First-principles data

Q: What does PET-OMat-S (machine-learned potential) give for tetragonal Ti$_2$MoCu [P4/mmm]?
A: The frequency of the lowest Γ-point optical mode (negative values denote imaginary frequencies) is 124.8 cm-1.